DFT results

When B substituting for Ge (site 1 of 3) in Ge3Si3N8 in Cc (1 in 6) is calculated with MACE-MPA-0 (machine-learned potential), the energy of substitution is -0.45 eV.
We ran r²SCAN on substitutional Pb on the Ag site in AgBiMo2O8 in I-4, no. 82 (1 in 4) (remark: doubtful) and found that its total spin moment per cell is 1 μ_B.
When neutral Si on the Ge site in GeSiO4 in P21/c, no. 14 (36-atom cell) is calculated with GGA-PBEsol, the calculated largest spacing between adjacent energy levels near the Fermi level is 2.915 eV and the calculated gap between the highest occupied and lowest unoccupied levels is 2.915 eV.
When C40 niobium disilicide is calculated with GGA-PBE, the density of states N(E) averaged over approximately E_F ± 0.2 eV is 0.391 states/eV per atom.